Task: estimate the r2SCAN+rVV10 result for the band of the antisymmetric C-H stretch of CH3 bonded to N (mixed with the symmetric C-H stretch of CH3 bonded to C; antisymmetric C-H stretch of CH2 bonded to C and N; the lower in wavenumber of 2 such; one mode per cell) at the reacting site after the step (O)2Hf(NEtMe)2* + H2O → (O)2Hf(NEtMe)(OH)* + HNEtMe (earlier: Hf(NEtMe)4 binds at O-H and loses NEtMe as HNEtMe, then the grafted group loses NEtMe as HNEtMe to another O-H) on amorphous SiO2 surface model (OH coverage = 4.1 nm⁻²) (supercell cross-section 1.5 nm²) (remark: one small patch, and a learned potential made the glass; the product may have lower forms).
Answer: mean bond length ⟨r⟩ of the stretching bonds 1.098 Å, Cartesian force constant of the bonded pair projected onto the bond axis 28.1 eV/Å² and band composition (share of the assigned motion) 43 %

Q: What does DFT-PBEsol give for the band of the symmetric C-H stretch of CH3 bonded to Si (the lower in wavenumber of 2 such; one mode per cell) at the reacting site after the step SiMe2(NMe2)2 → SiMe2(NMe2)* + NMe2* on bare (-111) surface of monoclinic HfO2 (supercell cross-section 1.3 nm²) (remark: the product may have lower forms)?
A: The mean bond length ⟨r⟩ of the stretching bonds is 1.111 Å.

Task: estimate the DFT-PBEsol result for the band of the symmetric N-H stretch of weakly hydrogen-bonded NH2 bonded to Si (one mode per cell) at the reacting site after the step N-H* + SiMe3(NMe2) → N-SiMe3* + HNMe2 on amorphous Si3N4 surface terminated with 4.3 NH2 and 4.3 NH groups per nm² (supercell cross-section 1.2 nm²) (remark: one small patch, and a learned potential made the glass; the product may have lower forms).
Answer: mean bond length ⟨r⟩ of the stretching bonds 1.030 Å

Task: estimate the DFT-PBEsol result for the band of the In-O stretch of OH bonded to Ga and In (mixed with the skeletal bend at OH bonded to Ga and In; skeletal bend at Mo bonded to Cl and four O; one mode per cell) at the reacting site before the step O-H* + O-MoO2Cl* → (O)2MoO2* + HCl (earlier: MoO2Cl2 binds at O-H and loses Cl as HCl) on amorphous InGaZnO4 surface model (OH coverage = 6.9 nm⁻²) (supercell cross-section 1.2 nm²) (remark: one small patch, and a learned potential made the glass).
Answer: mean bond length ⟨r⟩ of the stretching bonds 2.173 Å

Q: What does DFT-PBEsol give for the band of the antisymmetric N-C stretch of CH3 bonded to N (mixed with the rock of CH3 bonded to N; one mode per cell) at the reacting site after the step SiMe3* → SiMe2* + Me* (earlier: SiMe3(NMe2) dissociates at its bond to NMe2) on bare ruthenium (0001) substrate (supercell cross-section 1.0 nm²) (remark: the product may have lower forms)?
A: The mean bond length ⟨r⟩ of the stretching bonds is 1.456 Å.

Q: What does DFT-PBEsol give for the band of the O-H stretch of OH bonded to Al (4 modes per cell) at the reacting site before the step O-H* + HfCl4 → O-HfCl3* + HCl on hydroxylated α-Al2O3(1-102) slab bearing 4.1 terminal and 4.1 bridged OH per square nanometer of surface (supercell cross-section 1.2 nm²)?
A: The mean bond length ⟨r⟩ of the stretching bonds is 0.968 Å.

Q: What does DFT-PBEsol give for the band of the antisymmetric C-H stretch of CH3 bonded to C (4 modes per cell) at the reacting site after the step ZnEt2 → ZnEt* + Et* on bare iridium (111) substrate (supercell cross-section 1.0 nm²) (remark: the product may have lower forms)?
A: The mean bond length ⟨r⟩ of the stretching bonds is 1.108 Å.

Task: estimate the rev-vdW-DF2 result for the band of the antisymmetric Mo-N stretch of N bonded to C and Mo (mixed with the C-N stretch of N bonded to C and Mo; rock of CH3 bonded to C; one mode per cell) at the reacting site after the step Si-H* + Mo(NtBu)2(NMe2)2 → Si-Mo(NtBu)2(NMe2)* + HNMe2 on (2×1)-reconstructed Si(100) surface with each dimer atom capped by a single H (supercell cross-section 1.2 nm²) (remark: the product may have lower forms).
Answer: mean bond length ⟨r⟩ of the stretching bonds 1.765 Å